| crystal | symmetry | method | magnetic moment [μB/atom] |
|---|---|---|---|
| VB<sub>2</sub>O<sub>4</sub> | Cc | r2SCAN+U | 0.00 |
| AlWO<sub>4</sub> | C2/m | r2SCAN+U | 0.00 |
| CaCo2Cu2 | I4/mmm | DFT-r2SCAN | 0.69 |
| CsAgSiTe3 | P213 | DFT-r2SCAN | 0.00 |
| GaAl<sub>2</sub>Si<sub>2</sub>As<sub>3</sub> | P6<sub>3</sub>mc | r2SCAN+rVV10 | 0.00 |
| TlBi2As2 | R-3m | rev-vdW-DF2 | 0.00 |
| Ni<sub>2</sub>WTe<sub>2</sub> | Pnma | DFT-r2SCAN | 0.00 |
| ScAsSe<sub>2</sub>S | P2<sub>1</sub>/m | r2SCAN+rVV10 | 0.00 |
| In<sub>2</sub>TeSe<sub>4</sub> | I4/m | r2SCAN+rVV10 | 0.00 |
| HfTa2N2 | P63/mmc | DFT-r2SCAN | 0.00 |
| Cu<sub>2</sub>Mn<sub>3</sub>S<sub>4</sub> | Cc | DFT-r2SCAN | 0.00 |
| ScIrSb | F-43m | r2SCAN+rVV10 | 0.00 |
| CoNi<sub>2</sub> | Immm | OFR2 | 1.00 |
| NaZn<sub>4</sub>AuSc<sub>2</sub>O<sub>8</sub> | R-3m | DFT-PBEsol | 0.00 |
| PtSe | P4<sub>2</sub>/m | DFT-HSE06 | 0.00 |
| Y<sub>2</sub>Zr<sub>3</sub>Pt<sub>6</sub>Sb<sub>6</sub> | Cm | DFT-r2SCAN | 0.00 |